1. ScInSi$_2$O$_7$ [Imma], under biaxial strain of -3% in the (001) plane, other dimensions fixed: PBEsol calculated VBM–CBM gap 3.06 eV
2. Cs2LiNF6 [Fm-3m], at 9 GPa: QSGW calculated VBM–CBM gap 5.99 eV
3. IAtCl2 [P-1], at 1 GPa: ωB97X calculated VBM–CBM gap 5.31 eV
4. Al$_5$NAs$_2$Bi$_2$ [R3m]: rVV10 calculated VBM–CBM gap 0.00 eV
5. Ni3Ag [Pmm2]: HISS (remark: doubtful: the cell isn't fully relaxed) calculated VBM–CBM gap 0.00 eV
6. Tb$_2$O$_2$S [I4/mmm]: LDA calculated VBM–CBM gap 0.00 eV
7. RbKGeF$_6$ [P312]: r²SCAN calculated VBM–CBM gap 6.81 eV
8. CdGaSbTe [R3m]: HSE03 calculated VBM–CBM gap 0.44 eV
9. ordered Ba$_{0.8}$Ca$_{0.2}$Te [R$\bar{3}$m], +3% (0001) biaxial strain: HSE06 calculated VBM–CBM gap 2.17 eV
10. Rb2PbCd2Se4 [C2/m], at 4 GPa: M05 calculated VBM–CBM gap 2.88 eV
11. CoPtPdCu [F-43m]: AM05 calculated VBM–CBM gap 0.00 eV
12. YNiAu$_4$ [F$\bar{4}$3m]: PBEsol+DMFT calculated VBM–CBM gap 0.00 eV